Formula	Space group	Case	Theory	Remark	Principal ²⁹Si hyperfine value (smallest in size) [MHz]	Principal ²⁹Si hyperfine value (middle in size) [MHz]	Principal ²⁹Si hyperfine value (largest in size) [MHz]
diamond cubic Si	Fd-3m	vacancy of Si next to interstitial F, charge 0, spin 1/2, about Cs symmetry, nucleus: Si with 4 Si at 2.34 to 2.37 Å, 6.06 Å from the atom with the most spin, mean of 2 alike	HSE06	the isotropic part lacks core polarization	-11.6	-11.7	-18.1
4H-SiC	-	Ti$_\text{Si}$-V$_\text{C}$, 4H polytype, charge +1, spin 1/2, on the hexagonal site of C and the quasi-cubic site of Si, about Cs symmetry, nucleus: Si with 3 C at 1.85 to 1.88 Å, 3.0 Å from the atom with the most spin, mean of 2 alike	HSE06	the isotropic part lacks core polarization	-12.6	-14.0	-31.5
low quartz (SiO$_2$)	-	Sn$_\text{Si}$-O$_\text{i}$, charge +1, spin 1/2, about C1 symmetry, nucleus: Si with 4 O at 1.59 to 1.62 Å, 5.17 Å from the atom with the most spin	HSE06	the isotropic part lacks core polarization	0.16	0.55	0.58
β-Si3N4	P63/m	P on N's site, charge -1, spin 1/2, on the N site with 3 Si at a mean 1.74 Å, about C1 symmetry, nucleus: Si with 4 N at 1.70 to 1.74 Å, 3.19 Å from the atom with the most spin	HSE06	this charge is never the stable one; the isotropic part lacks core polarization	-114	-114	-135